Simulation summary

Calculations on a surface Hf atom (bonded to 6 O; 0.9 Å below the adsorbate-free surface's top heavy atom) beside reacted SiH3(NiPr2) (split into C6H16NSi (on Hf and O) and H (on Hf)) on pristine monoclinic HfO2(001) (coverage 0.95 per nm²) with r2SCAN ΔSCF on r2SCAN+rVV10 geometries (remark: its lab check passed, but had no case like this; the surface is metastable, as it has a lower form; its calibration, in a metal, may not carry over; other products may be lower; less sure for a transition metal in a compound) yield a BE(Hf 4f7/2) relative to E_vac of the surface prior to adsorption (single-line experimental calibration) of 22.06 eV.